{"formula": "InGaZnO₄ quenched into the amorphous state at 3 K ps⁻¹", "case": "Ga atom (bonded to 5 O; 2.83 Å from the defect) at interstitial H (charge -1; as a hydroxyl; nearest metals In at 2.3 Å, Ga at 2.5 Å, In at 2.5 Å, Ga at 2.8 Å and Zn at 3.0 Å)", "xc": "r2SCAN", "remark": "not checked against measurements; a learned potential made the glass; metals trap two of the electrons, and in HSE06 such forms are almost never as stable as charge +1; without the cell's charged background, about 0.2 eV higher per unit of positive charge; with the core hole its sign may differ", "initial-state ΔBE(Ga 1s) vs. the Ga mean in the defect-free film [eV]": 0.29, "initial-state Ga 1s core-level shift (CLS) from the same atom's binding energy in the pristine structure [eV]": 0.13}